Calculated properties

crystal  symmetry  system  theory  remark  true tensile stress (at 1.2% tensile strain) [GPa]  true tensile stress (at 3% tensile strain) [GPa]  true tensile stress (at 6% tensile strain) [GPa]  true tensile stress (at 9% tensile strain) [GPa]  true tensile stress (at 12% tensile strain) [GPa]  true tensile stress (at 15% tensile strain) [GPa]
CoAl  Pm-3m  in uniaxial strain normal to (111), lateral lattice held  DFT-r2SCAN  run without spin, though a magnetic state lies lower at the highest stress  4.77  11.0  19.4  25.5  29.9  33.0